Computed values

When zinc-blende gallium(III) phosphide (110) (7.7 Å slab) is calculated with PBEsol+D3(BJ), the γ_surf is 1.1 J m-2. Measurements on it find a surface energy of 1.5 J/m² (single crystal, (110) face, indentation bend fracture).
When Os2Si2Th (100) in #139 (6.3 Å slab) is calculated with PET-OMat-S (machine-learned potential), the γ_surf is 2.2 J m-2.
When the (110) surface of Mn2CoNi in P4/mmm (6.1 Å film) is calculated with PET-OMat-S (machine-learned potential), the γ_surf is 2.1 J m-2.
We ran PET-OMAD-S (machine-learned potential) on AlN2Sc (110) in #123 (15.0 Å slab) and found that its γ_surf is 1.1 J m-2.
When AuCuSb (010) in #25 (10.5 Å slab) is calculated with PBEsol, the γ_surf is 0.7 J m-2.
We ran PBE on Cd3HgSeTe3 (11-20) in #160 (6.8 Å slab) (remark: doubtful: it includes the strain energy of another functional's geometry) and found that its γ_surf is 0.3 J m-2.
We ran MACE-MPA-0 (machine-learned potential) on the (001) surface of YNbO4 in P2/c (10.5 Å film) and found that its γ_surf is 0.8 J m-2.
We ran PBEsol on In2Ni3Sb2 (001) in #12 (9.9 Å slab) and found that its γ_surf is 0.8 J m-2.
We ran MEAM (force field) on the (001) surface of Co in Fm-3m (8.7 Å film) and found that its γ_surf is 2.1 J m-2. In the lab, Co (Fm-3m) shows a mean surface energy of 2.282 J/m² (high temperature, near melting point).
We ran PBEsol on Au4Pd (001) in #12 (6.0 Å slab) and found that its γ_surf is 1.3 J m-2.
We ran LDA on MoN2W (11-20) in #156 (7.2 Å slab) and found that its γ_surf is 1.7 J m-2.
We ran PBE on Cd2SeTe (11-20) in #156 (6.8 Å slab) and found that its γ_surf is 0.2 J m-2.
We ran PBEsol on the (111) surface of L12 AuCu3 in Pm-3m (6.5 Å film) (remark: doubtful: the k-mesh, or the interpolation on it, may be too coarse) and found that its γ_surf is 1.4 J m-2.
We ran PBEsol on the (11-20) surface of Si2CGe in P3m1 (5.2 Å film) and found that its γ_surf is 0.7 J m-2.
When beta-tin(II) telluride (001) (15.7 Å slab) is calculated with LDA (remark: doubtful: it includes the strain energy of another functional's geometry), the γ_surf is 0.3 J m-2.
When chromium arsenide (010) in #62 (5.4 Å slab) is calculated with SevenNet-0 (machine-learned potential), the γ_surf is 1.2 J m-2.
We ran SevenNet-l3i5 (machine-learned potential) on InN3ScY (11-20) in #156 (5.0 Å slab) and found that its γ_surf is 1.9 J m-2.
When the (11-20) surface of CSi3 in P3m1 (5.1 Å film) is calculated with MACE-MPA-0 (machine-learned potential), the γ_surf is 1.1 J m-2.
When zinc(II) oxide (110) in #216 (9.8 Å slab) is calculated with PBE, the γ_surf is 0.9 J m-2.
When chromium(III) telluride (11-20) in #148 (13.5 Å slab) is calculated with PET-OMat-S (machine-learned potential), the γ_surf is 0.5 J m-2.
We ran PBE on the (001) surface of FeS in Pnma (8.4 Å film) (remark: doubtful) and found that its γ_surf is 0.5 J m-2.
When wurtzite gallium(III) arsenide (10-10) in #186 (6.9 Å slab) is calculated with PBEsol, the γ_surf is 0.6 J m-2. Experimentally, GaAs (zinc-blende, F-43m) has a surface energy of 0.86 J/m² ((110) face).
We ran r2SCAN on platinum diantimonide (10-10) in #164 (10.4 Å slab) (remark: doubtful: it includes the strain energy of another functional's geometry) and found that its γ_surf is 0.7 J m-2.
When LaNi2P2 (100) in #139 (4.0 Å slab) is calculated with r2SCAN, the γ_surf is 1.3 J m-2.
When the (10-10) surface of hexagonal FeGe in P6/mmm (15.6 Å film) is calculated with r2SCAN (remark: doubtful: it includes the strain energy of another functional's geometry), the γ_surf is 1.3 J m-2.
When chalcopyrite silver aluminium telluride (110) (13.2 Å slab) is calculated with PBEsol+D3(BJ) (remark: doubtful: it includes the strain energy of another functional's geometry), the γ_surf is 0.6 J m-2.
When the (11-20) surface of ZrMoN2 in P-6m2 (9.0 Å film) is calculated with PBE, the γ_surf is 1.5 J m-2.
When rock-salt strontium telluride (110) in #225 (18.7 Å slab) is calculated with PBEsol, the γ_surf is 0.6 J m-2.
We ran PBEsol on GePd2Si (100) in #31 (3.4 Å slab) (remark: doubtful: it includes the strain energy of another functional's geometry) and found that its γ_surf is 1.4 J m-2.
When Al5InSb6 (10-10) in #157 (19.6 Å slab) is calculated with r2SCAN (remark: doubtful: it includes the strain energy of another functional's geometry), the γ_surf is 0.6 J m-2.
When 2H-aluminium phosphide (11-20) (7.7 Å slab) is calculated with PBEsol, the γ_surf is 0.9 J m-2.
When Mo2Nb2W3 (100) in #12 (14.8 Å slab) is calculated with r2SCAN (remark: doubtful: it includes the strain energy of another functional's geometry), the γ_surf is 3.3 J m-2.